Calculated properties

Formula; System; Method; Remark; Result
Si-N cleavage by F⁻(aq) + NH4⁺(aq) in Si(OH)2F-NHSiH3 (SiN cluster model); 3 additional explicit water molecules, 1 M preassociated etchant, associative pathway; LC-ωPBE-D3(BJ)/SMD//B3LYP-D4; "this method missed its lab check; ωB97M-V's Si-N barriers are far below those from measured etch rates"; "ΔG‡(25 °C, largest rise from reactants or any earlier minimum) 29.2 kJ/mol; lg(k/s⁻¹) per bond from Eyring theory at 25 °C and c(preassociated etchant) = 1 mol/L 7.7"
breaking of the Si-O bond in Si(OH)3-OAl(OH)3⁻ by HF in aqueous solution, with the anion as a cluster model of a silicate of Al; extra explicit waters: 3, etchant: 1 M, mechanism: associative, path: alternative to the lowest found; LC-ωPBE-D3(BJ)/SMD//B3LYP-D4; "this method missed its lab check; the metal has fewer neighbors than in many solids, so may react far more easily than its film; the metal may hold too few waters; forms with a further bridge, which can be much lower, were left out"; ΔG‡(25 °C, largest rise from reactants or any earlier minimum) 63.3 kJ/mol
breaking of the hafnium-oxygen (Hf-O) bond of the HfO2 model cluster Hf(OH)3-OHf(OH)3 by ethanedioic acid in water; with 3 extra explicit water molecules and 1 M etchant, route where the new group first attaches to the metal; r2SCAN-D4/SMD//B3LYP-D4; "this method missed its lab check; the metal has fewer neighbors than in many solids, so may react far more easily than its film; the metal may hold too few waters; ωB97M-V's barriers on metals are below measured ones; forms with a further bridge, which can be much lower, were left out"; "activation free energy at 25 °C (largest rise from the reactants or any earlier minimum, on or off the pathway) 53.2 kJ/mol; log10(k_Eyring/s⁻¹) per bond at 25 °C with 1 mol/L etchant 3.5"
aqueous Ge(OH)3-F + HF reaction (Ge-F cleavage); associative pathway, 3 additional explicit waters, etchant concentration 1 mol/L; r2SCAN-D4/SMD//B3LYP-D4; this method missed its lab check; "ΔG‡(25 °C, largest rise from reactants or any earlier minimum) 27.0 kJ/mol; log10(k_Eyring/s⁻¹) per bond at 25 °C with 1 mol/L etchant 8.1"
water-induced Ge–O bond scission in aqueous Ge(OH)3-OGe(OH)3 (a molecular model of GeO2); pure water, 6 explicit water molecules added, via the associative pathway; r2SCAN-D4/SMD//B3LYP-D4; this method missed its lab check; "ΔG‡(25 °C, largest rise from reactants or any earlier minimum) 30.1 kJ/mol; log10 of the Eyring rate constant per bond (s⁻¹) in pure water at 25 °C 7.5"
the aqueous oxidation of the Si-Si bond of SiH2(OH)-SiH3 (a cluster model of silicon) by H2O2 with F⁻; 3 further explicit waters, etchant at 1 mol/L, its parts already together, multistep oxidation; ωB97M-V/C-PCM//B3LYP-D4; this method missed its lab check; "ΔG‡(25 °C, largest rise from reactants or any earlier minimum) 53.5 kJ/mol; lg(k/s⁻¹) per bond from Eyring theory at 25 °C and c(preassociated etchant) = 1 mol/L 3.4"
Si(CH3)2-O Si-O bond of the ring Si(CH3)2O(SiH2O) (a low-k organosilicate cluster model) cleaved by HF in water; associative pathway, 3 additional explicit waters, etchant concentration 1 mol/L; DLPNO-CCSD(T)/CBS//B3LYP-D4 plus ωB97M-V/SMD solvation; "this method missed its lab check; a structure keeps a stray imaginary mode"; "ΔG‡(25 °C, largest rise from reactants or any earlier minimum) 43.2 kJ/mol; log10(k_Eyring/s⁻¹) per bond at 25 °C with 1 mol/L etchant 5.2"
the aqueous cleavage of the Si-N bond of Si(NH2)F2-NHSiH3 (a cluster model of silicon nitride) by two HF; 3 further explicit waters, etchant at 1 mol/L, its parts already together, an alternative to the lowest path found, associative path; PBE0-D3(BJ)/SMD//B3LYP-D4; "this method missed its lab check; rough, as a constrained structure stands in for a saddle; ωB97M-V's Si-N barriers are far below those from measured etch rates"; ΔG‡(25 °C, largest rise from reactants or any earlier minimum) 53.2 kJ/mol
aqueous cleavage of the Si-N bond of Si(OSi(OH)3)(OH)2-NHSiH3 (a cluster model of nitride with silica on it) by H2PO4⁻; associative pathway, 3 additional explicit waters, etchant concentration 1 mol/L; ωB97M-V/SMD//B3LYP-D4; "this method missed its lab check; ωB97M-V's Si-N barriers are far below those from measured etch rates"; "ΔG‡(25 °C, largest rise from reactants or any earlier minimum) 46.6 kJ/mol; log10(k_Eyring/s⁻¹) per bond at 25 °C with 1 mol/L etchant 4.6; common logarithm of the per-bond second-order rate constant k_2 in L mol⁻¹ s⁻¹ (Eyring theory, 25 °C, infinite dilution) 6.1"
wet-etch reaction in which liquid water breaks the Si-Si bond of silicon modeled as a SiH2(SiH3)-SiH3 cluster; competing direct path, no adduct formed, not the lowest path found, 2 extra explicit waters, pure water; ωB97M-V/SMD//B3LYP-D4; "this method missed its lab check; rough, as a constrained structure stands in for a saddle"; ΔG‡(25 °C, largest rise from reactants or any earlier minimum) 158.8 kJ/mol
the aqueous cleavage of the Si-O bond of SiF3-OAl(OH)2(H2O) (a cluster model of a silicate of Al) by HF; 3 further explicit waters, etchant at 1 mol/L, associative path; LC-ωPBE-D3(BJ)/SMD//B3LYP-D4; "this method missed its lab check; the metal has fewer neighbors than in many solids, so may react far more easily than its film; the metal may hold too few waters; forms with a further bridge, which can be much lower, were left out"; "ΔG‡(25 °C, largest rise from reactants or any earlier minimum) 43.8 kJ/mol; log10(k_Eyring/s⁻¹) per bond at 25 °C with 1 mol/L etchant 5.1"
cleavage of the Si–N bond of the silicon nitride cluster model SiF3-NHSiH3 by H3PO4 in aqueous solution; with 1 more explicit water and 1 M etchant, adduct-forming associative path; ωB97M-V/C-PCM//B3LYP-D4; "this method missed its lab check; ωB97M-V's Si-N barriers are far below those from measured etch rates"; "ΔG‡(25 °C, largest rise from reactants or any earlier minimum) 45.1 kJ/mol; log10(k_Eyring/s⁻¹) per bond at 25 °C with 1 mol/L etchant 4.9"
Si-Si bond of SiHF-Si on an edge of an H-terminated ten-atom silicon cluster (a (100) surface model), oxidized by H2O2 in the presence of HF in water; 3 additional explicit water molecules, 1 M preassociated etchant, stepwise oxidation; PBE0-D3(BJ)/SMD//B3LYP-D4; this method missed its lab check; "ΔG‡(25 °C, largest rise from reactants or any earlier minimum) 58.1 kJ/mol; lg(k/s⁻¹) per bond from Eyring theory at 25 °C and c(preassociated etchant) = 1 mol/L 2.6"
Si–Si bond cleavage in the silicon cluster model SiH(SiH3)(OH)-SiH3 by HF2⁻ in the presence of NH4⁺ in aqueous solution; 3 additional explicit water molecules, 1 M preassociated etchant, associative pathway; LC-ωPBE-D3(BJ)/SMD//B3LYP-D4; this method missed its lab check; "ΔG‡(25 °C, largest rise from reactants or any earlier minimum) 97.2 kJ/mol; lg(k/s⁻¹) per bond from Eyring theory at 25 °C and c(preassociated etchant) = 1 mol/L -4.2"
the aqueous cleavage of the Si-H bond of SiH3-H by water (helped by H3PO4); 3 further explicit waters, etchant at 1 mol/L, direct path with no adduct; ωB97M-V/SMD//B3LYP-D4; this method missed its lab check; "ΔG‡(25 °C, largest rise from reactants or any earlier minimum) 130.3 kJ/mol; log10(k_Eyring/s⁻¹) per bond at 25 °C with 1 mol/L etchant -10.0; common logarithm of the per-bond second-order rate constant k_2 in L mol⁻¹ s⁻¹ (Eyring theory, 25 °C, infinite dilution) -10.0"
aqueous-phase reaction of OH⁻ with SiH2(SiH3)-SiH3 (Si cluster model) that breaks the Si-Si bond; associative pathway, 4 additional explicit waters, etchant concentration 1 mol/L; LC-ωPBE-D3(BJ)/SMD//B3LYP-D4; this method missed its lab check; "ΔG‡(25 °C, largest rise from reactants or any earlier minimum) 69.8 kJ/mol; log10(k_Eyring/s⁻¹) per bond at 25 °C with 1 mol/L etchant 0.6"
breaking of the Si–N bond by two molecules of aqueous HF in a Si(NHSiH3)F2-NHSiH3 cluster representing silicon nitride; 3 additional explicit water molecules, 1 M preassociated etchant, associative pathway; PBE0-D3(BJ)/SMD//B3LYP-D4; "this method missed its lab check; ωB97M-V's Si-N barriers are far below those from measured etch rates"; "ΔG‡(25 °C, largest rise from reactants or any earlier minimum) 45.7 kJ/mol; lg(k/s⁻¹) per bond from Eyring theory at 25 °C and c(preassociated etchant) = 1 mol/L 4.8"
cleavage of the Sn–O bond in the tin-oxo resist model cluster Sn(CH3)(OH)2-OSn(OH)2CH3 by aqueous H3PO4; explicit solvation by 3 extra H2O, etchant conc. 1 M, alternate mechanism to the lowest found, via initial addition of the new ligand to the metal; ωB97M-V/C-PCM//B3LYP-D4; "this method missed its lab check; rough, as a constrained structure stands in for a saddle; the metal has fewer neighbors than in many solids, so may react far more easily than its film; the metal may hold too few waters; ωB97M-V's barriers on metals are below measured ones; forms with a further bridge, which can be much lower, were left out"; ΔG‡(25 °C, largest rise from reactants or any earlier minimum) 27.4 kJ/mol
H3O⁺-mediated acid hydrolysis of Si(OH)3-F at the silicon–fluorine bond in aqueous media; associative pathway, 4 additional explicit waters, etchant concentration 1 mol/L; DLPNO-CCSD(T)/CBS//B3LYP-D4 plus ωB97M-V/SMD solvation; "this method missed its lab check; probably too high, as the hydronium must stay beside the bond"; "ΔG‡(25 °C, largest rise from reactants or any earlier minimum) 104.8 kJ/mol; log10(k_Eyring/s⁻¹) per bond at 25 °C with 1 mol/L etchant -5.6"
the aqueous cleavage of the Zr-O bond of Zr(OSiH3)2(OH)-OSiH3 (a cluster model of a silicate of Zr) by H3PO4; 3 further explicit waters, etchant at 1 mol/L, an alternative to the lowest path found, a path on which the metal first binds the new group; LC-ωPBE-D3(BJ)/SMD//B3LYP-D4; "this method missed its lab check; rough, as a constrained structure stands in for a saddle; the metal has fewer neighbors than in many solids, so may react far more easily than its film; the metal may hold too few waters; ωB97M-V's barriers on metals are below measured ones; forms with a further bridge, which can be much lower, were left out"; ΔG‡(25 °C, largest rise from reactants or any earlier minimum) 53.7 kJ/mol
wet-etch step in which H3PO4 in water breaks the Si-O bond of the SiO2 cluster model Si(OH)3-OSi(OH)2F; associative pathway, 3 additional explicit waters, etchant concentration 1 mol/L; LC-ωPBE-D3(BJ)/SMD//B3LYP-D4; this method missed its lab check; "ΔG‡(25 °C, largest rise from reactants or any earlier minimum) 67.3 kJ/mol; log10(k_Eyring/s⁻¹) per bond at 25 °C with 1 mol/L etchant 1.0"
cleavage of the Si–Ge bond by aqueous HF2⁻ in the SiH2(GeH3)-GeH3 cluster model of SiGe; associative pathway, 4 additional explicit waters, etchant concentration 1 mol/L; PBE0-D3(BJ)/SMD//B3LYP-D4; "this method missed its lab check; ωB97M-V's barriers for Ge and SiGe are far above those from measured etch rates"; "ΔG‡(25 °C, largest rise from reactants or any earlier minimum) 91.1 kJ/mol; log10(k_Eyring/s⁻¹) per bond at 25 °C with 1 mol/L etchant -3.2"
H2O2-mediated Al–O bond scission in the Al2O3 model cluster Al(OH)F(H2O)-OAl(OH)2(H2O) in water without cleavage of the etchant's O–O bond; with 3 extra explicit water molecules and 1 M etchant, route where the new group first attaches to the metal; LC-ωPBE-D3(BJ)/SMD//B3LYP-D4; "this method missed its lab check; the metal has fewer neighbors than in many solids, so may react far more easily than its film; the metal may hold too few waters; ωB97M-V's barriers on metals are below measured ones; forms with a further bridge, which can be much lower, were left out"; "ΔG‡(25 °C, largest rise from reactants or any earlier minimum) 49.9 kJ/mol; log10(k_Eyring/s⁻¹) per bond at 25 °C with 1 mol/L etchant 4.0"
HF attack on the germanium model cluster Ge(GeH3)(OH)2-GeH3 with Ge–Ge bond rupture in aqueous solution; 1 further explicit water, etchant at 1 mol/L, direct path with no adduct; r2SCAN-D4/SMD//B3LYP-D4; "this method missed its lab check; ωB97M-V's barriers for Ge and SiGe are far above those from measured etch rates"; "ΔG‡(25 °C, largest rise from reactants or any earlier minimum) 166.6 kJ/mol; log10(k_Eyring/s⁻¹) per bond at 25 °C with 1 mol/L etchant -16.4"